Al2CrFe5 in I4/mmm, No. 139 by r²SCAN → enthalpy of formation 0.0 eV per atom